At the r²SCAN+rVV10 level, the reaction O-H* + Si(nPr)(OMe)3 → O-Si(OMe)3* + C3H8 (first ligand exchange) on α-cristobalite SiO2(101) surface with a single-silanol density of 4.9 nm⁻² (1.63 nm² cell) shows a ZPE correction to the activation barrier, relative to the adsorbed state of -0.11 eV, a zero-point energy correction to the transition-state energy relative to the separated reactants of -0.11 eV, a ZPE(adsorbed state before reaction) − ZPE(separated reactants) of 0.00 eV and a ZPE contribution to the overall reaction energy, with reactants and products both at infinite separation of 0.02 eV.

According to r²SCAN+rVV10, the reaction Si4H10(g) → Si2H5* + Si2H5* (dissociative adsorption) at two neighbouring rebonded atoms at a step's foot (bare Si and bare Si) on otherwise H-covered Si(001)-(2×1) with SB steps (rebonded) (4.73 nm² cell) has a ZPE correction to the activation barrier, relative to the adsorbed state of 0.00 eV, a zero-point energy correction to the transition-state energy relative to the separated reactants of -0.03 eV, a ZPE(adsorbed state before reaction) − ZPE(separated reactants) of -0.03 eV and a zero-point correction to ΔE_rxn, from the separated reactants to the product of 0.03 eV.

According to r²SCAN+rVV10, the reaction SiH3CH3(g) → SiH2CH3* + H* (dissociative adsorption; SiH2CH3 goes to the Si atom and H to the Ge atom) at the two atoms of one dimer (bare Si and bare Ge) on clean Si0.5Ge0.5(001)-2×1, strained to the lattice of Si (−2.0%) (2.36 nm² cell) (remark: one random arrangement of the alloy) has a ZPE correction to the activation barrier, relative to the adsorbed state of -0.03 eV, a zero-point energy correction to the transition-state energy relative to the separated reactants of -0.02 eV, a ZPE(adsorbed state before reaction) − ZPE(separated reactants) of 0.02 eV and a zero-point correction to ΔE_rxn, from the separated reactants to the product of 0.03 eV.

According to r²SCAN+rVV10, the etch step (*N)3Si(NH2) + HF(g) + NH3(g) → (*N)3SiF + NH3(g) + NH3(g) (HF replacing NH2, with NH3 as the proton's relay) on β-Si3N4(10-10) with 4.5 NH2 and 4.5 NH per nm² (1.32 nm² cell) has a zero-point correction to the activation barrier (from an intermediate) of -0.03 eV, a ZPE correction to the transition-state energy relative to the separated reactants of 0.16 eV, a ΔE_ZPE (coadsorption of both molecules, before reaction) of 0.17 eV and a zero-point vibrational energy (ZPVE) correction to the reaction energy, with reactants and products at infinite separation of 0.03 eV.

At the r²SCAN+rVV10 level, the reaction O-H* + GaMe3 → O-GaMe2* + CH4 (first ligand exchange) on OH/H-terminated Ge(100)-(2×1), one of each per dimer, with all OH groups on the same side of the dimer row (1.28 nm² cell) shows a ZPE correction to the activation barrier, relative to the adsorbed state of -0.10 eV, a zero-point energy correction to the transition-state energy relative to the separated reactants of -0.05 eV, a ZPE(adsorbed state before reaction) − ZPE(separated reactants) of 0.05 eV and a ZPE contribution to the overall reaction energy, with reactants and products both at infinite separation of 0.03 eV.

At the r²SCAN+rVV10 level, the reaction O-H* + SiMe3(NMe2) → O-SiMe3* + HNMe2 (first ligand exchange) on hydroxylated (-111) surface of monoclinic HfO2, bearing 2.3 terminal and 2.3 bridging OH groups per square nanometre (1.31 nm² cell) (remark: other bonds change too) shows a ZPE correction to the activation barrier, relative to the adsorbed state of 0.03 eV, a zero-point energy correction to the transition-state energy relative to the separated reactants of 0.03 eV and a ZPE contribution to the overall reaction energy, with reactants and products both at infinite separation of 0.04 eV.

According to r²SCAN+rVV10, the ligand transfer F* + SiBr4 → Br* + SiFBr3, which hands Br to a top Zn atom (originally bonded to 4 F and 1 O) on fluorinated wurtzite ZnO(10-10) with 11.9 F/nm² (1.34 nm² cell) (remark: the surface is metastable, as it has a lower form) has a ZPE correction to the activation energy from the adsorbed state of 0.01 eV, a zero-point energy correction to the transition-state energy, relative to the separated reactants of 0.01 eV, a ZPE correction to E_ads before reaction of 0.01 eV and a ZPE(separated products) − ZPE(separated reactants) of 0.01 eV.

According to r²SCAN+rVV10, the etch step *Al + *NH2 + HCl(g) + H2O(g) → *Al-Cl + H2O(g) + NH3(g) (HCl turning NH2 into NH3, with H2O as the proton's relay) on AlN(0001), with NH2 on three in four of the top Al atoms and NH3 on the rest (1.00 nm² cell) (remark: the polar slab has an unscreened field) has a zero-point correction to the activation barrier (from an intermediate) of -0.02 eV, a zero-point energy correction to the transition-state energy, relative to the separated reactants of 0.26 eV, a ZPVE correction to the pre-reaction co-adsorption energy of both molecules of 0.13 eV and a ZPE(separated products) − ZPE(separated reactants) of 0.06 eV.

At the r²SCAN+rVV10 level, the reaction AsH3(g) + CH3* → AsH2* + CH4(g) (exchange with a surface group; the molecule's H atom bonds to the surface group's C atom, and the rest of the molecule stays on the surface) at a surface Ga atom on otherwise clean GaAs(111)A-2×2 (a neighbouring As bears H, 1.66 nm² cell) shows a ZPE correction to the activation barrier, relative to the adsorbed state of -0.07 eV, a zero-point energy correction to the transition-state energy relative to the separated reactants of -0.02 eV, a ZPE(adsorbed state before reaction) − ZPE(separated reactants) of 0.05 eV and a ZPE contribution to the overall reaction energy, with reactants and products both at infinite separation of 0.07 eV.

According to r²SCAN+rVV10, the ligand transfer Cl* + HI → I* + HCl, which hands I to a top Ni atom (originally bonded to 5 Cl) on NiCl2(10-14) (1.44 nm² cell) (remark: the saddle may be that of another motion) has a ZPE correction to the activation energy from the adsorbed state of -0.02 eV and a zero-point energy correction to the transition-state energy, relative to the separated reactants of 0.01 eV.

At the r²SCAN+rVV10 level, the reaction NH2* + H* → NH3(g) (recombinative desorption) at two neighbouring top atoms (Ga-NH2 and Ga-H) on otherwise hydrogen-covered (0001) face of GaN subjected to +1.5% strain parallel to the surface (H on three top atoms in four, 1.08 nm² cell) shows a ZPE correction to Ea of -0.05 eV and a ZPE(separated products) − ZPE(initial state) of 0.01 eV.

According to r²SCAN+rVV10, the etch step CCl4(g) → CCl3 (on 2 Re) + Cl (on 3 Re), where the CCl3 is held only through its Cl, with no bond from its C to the surface (CCl4 breaking its C-Cl bond) on clean Re(0001) surface (1.05 nm² cell) has a ZPE correction to the activation energy from the adsorbed state of -0.02 eV, a zero-point energy correction to the transition-state energy, relative to the separated reactants of -0.03 eV and a ZPE correction to E_ads before reaction of -0.01 eV.

According to r²SCAN+rVV10, the etch step *GaF3 + HF(g) → *GaF3-F + H (on 1 O) (HF splitting its H-F bond) on fluorinated β-Ga2O3(010), with 2.9 terminal F and 8.7 bridging F per nm² (1.37 nm² cell) (remark: the surface is metastable, as it has a lower form) has a zero-point energy correction to the barrier relative to the adsorbed reactant of -0.07 eV, a ZPE correction to the transition-state energy relative to the separated reactants of 0.00 eV, a ΔE_ZPE of adsorption into the pre-reaction state of 0.07 eV and a zero-point vibrational energy (ZPVE) contribution to the reaction energy from isolated reactants to product of 0.13 eV.

According to r²SCAN+rVV10, the etch step *Ti + *OH + HCl(g) + H2O(g) → *Ti-Cl + H2O(g) + H2O(g) (HCl turning OH into H2O, with H2O as the proton's relay) on anatase TiO2(001) hydroxylated to 4.7 terminal OH per nm² (1.28 nm² cell) (remark: the saddle covers only a later part of the step) has a ZPVE correction to the energy barrier measured from the first point of the pathway of -0.01 eV and a zero-point energy correction to the transition-state energy, relative to the separated reactants of 0.21 eV.

At the r²SCAN+rVV10 level, the etch step *AlCl + *O + HF(g) + HF(g) → *AlCl-F + *O-H + HF(g) (HF splitting its H-F bond over AlCl and O, with a second HF as the proton's relay) on chlorinated α-Al2O3(0001) surface with 5.1 terminal Cl/nm² and 5.1 bridging OH/nm² (1.37 nm² cell) (remark: the saddle covers only a later part of the step) shows a zero-point correction to the activation barrier (from the start of the path) of -0.04 eV and a ZPE correction to the transition-state energy relative to the separated reactants of 0.16 eV.